Simulation summary

r²SCAN+U predicts that RbCu2UBr8 (P-1) has a magnetization of 0.028 T and a Fermi-level spin polarization of 100 %.
r²SCAN+U predicts that Bi3V16O32 (P1) has a magnetization of 0.46 T.
r²SCAN+U predicts that Ni3V(PO4)4 (Pm) has a magnetization of 0.22 T and a Fermi-level spin polarization of 100 %.
r²SCAN+U gives Tl3NpF7 (Cm) a magnetization of 0.16 T.